Q: What does rev-vdW-DF2 give for the sublimation Os2(C5Me5)2H4(s) → Os2(C5Me5)2H4(g) (molecular crystal, space group P2/c, Z = 2 in the primitive cell) (remark: this method missed its lab check on differences between like compounds; probably too high, as the crystal has no thermal expansion or disorder; a very soft mode may overstate the entropy and pressure)?
A: The sublimation entropy at 298 K and 1 bar is 252 J/(mol K).

Q: What does rev-vdW-DF2 give for solid Pd(C8H5F3NO)2 (C8H5F3NO has SMILES [O-]C(=Cc1ccccn1)C(F)(F)F) (molecular crystal, space group P-1, 2 formula units per primitive cell) (remark: this method missed its lab check on differences between like compounds; probably too high, as the crystal has no thermal expansion or disorder; a very soft mode may overstate the entropy and pressure)?
A: The sublimation entropy at 298 K and 1 bar is 254 J/(mol K).